formula, case, functional, Si(central)–O(leaving) bond length [Å], imag. freq. (abs. value) [cm-1], length of the partially formed Si-F bond [Å], bond angle between the attacking and departing groups [deg]
"the first transition state in the aqueous cleavage of the Si-O bond of SiF-O at a corner of the cage Si4O6, whose other corners bear H (a cluster model of SiO2) by HF", "3 further explicit waters, etchant at 1 mol/L, associative path; at this point: Si-F forms and H transfer", B3LYP-D4/C-PCM, 1.647, 161, 2.386, 80